Computed values

CaLiK2Br5 (space group Cmc21) | DFT (r2SCAN) | r2SCAN-calculated gap in the absence of spin-orbit effects: 5.03 eV
C12H15N7O2 (space group P21/m) | hybrid DFT (HSE06) | calculated energy band gap: 4.08 eV
C2H3N (space group Cmc21) | r2SCAN+rVV10 | electron effective mass along [001]: 1.0 mₑ | electron effective mass along a: 1.0 mₑ | me* along b: 2.5 mₑ
Ag3AuIn (space group Pnma) | DFT (r2SCAN) | Bader partial charge averaged over Ag sites: 0.01 e | Bader partial charge averaged over Au sites: -0.49 e | Bader partial charge averaged over In sites: 0.46 e
Au4AgLa (space group F-43m) | hybrid DFT (HSE06) | calculated energy band gap: 0.00 eV
C13H22N2O2 (space group P-1) | r2SCAN+rVV10 | number of electrons in occupied 2p states per N atom: 3.7 | centroid of the occupied N 2p PDOS (E_VBM = 0): -4.88 eV
In2La6ON (space group Fm-3m) | r2SCAN+rVV10 | Bader partial charge averaged over La sites: 1.18 e | Bader partial charge averaged over In sites: -1.87 e | Bader partial charge averaged over O sites: -1.48 e | Bader partial charge averaged over N sites: -1.87 e
SnPdTe (space group Pbca) | DFT (r2SCAN) | ρλ along the worst axis: 128 ×10⁻¹⁶ Ω m²
PdMgAs (space group P4/nmm) | DFT (r2SCAN) | bulk modulus B0: 90 GPa
MgBa2O3 (space group C2/c) | r2SCAN+SOC | Eg (r2SCAN+SOC): 4.10 eV
LiTiCoH6 (space group F-43m) | hybrid DFT (HSE06) | calculated smallest valence-to-conduction band separation at the same k-point: 0.19 eV
SnZnEu (space group Pnma) | r2SCAN+U | average spin moment per Eu atom including induced moments: 7.05 Bohr magnetons